{"formula": "Ge4Si3C", "sg": "R3m", "xc": "PBEsol", "volume [A^3/atom]": 18.9}
{"formula": "GaPd3", "sg": "P6_3/mmc", "xc": "r2SCAN", "volume [A^3/atom]": 14.7}
{"formula": "Bi2Mg4O", "sg": "I4/mmm", "xc": "SevenNet-0 (machine-learned potential)", "volume [A^3/atom]": 22.2}
{"formula": "NiPt2Si3", "sg": "R3m", "case": "(11-20)-plane biaxial strain: -1%", "xc": "HSE06", "volume [A^3/atom]": 15.1}